First-principles data

We ran ωB97M-V with measured sublimation enthalpies and rev-vdW-DF2's formation energy of the solid on the reaction NiCp2(g) + SiH3CH3(g) → NiSi(s) + 2 CpH(g) + 1/2 C2H4(g) + H2(g) (remark: this method missed its lab check) and found that its reaction enthalpy at 298 K is -1.04 eV.
We ran r2SCAN on an O atom (bonded to 1 In and 2 Ga; 3.40 Å from the defect) at interstitial H (charge -1; as H on metal; nearest metals Ga at 1.7 Å, Zn at 1.8 Å, Zn at 2.7 Å, Ga at 3.0 Å and Ga at 3.1 Å) in amorphous In-Ga-Zn oxide (In:Ga:Zn = 2:2:1) (remark: such values missed their lab check; a learned potential made the glass; usually not the lowest form at this charge) and found that its quadrupole coupling C_Q of ¹⁷O is -5.71 MHz and its field-gradient asymmetry η is 0.89.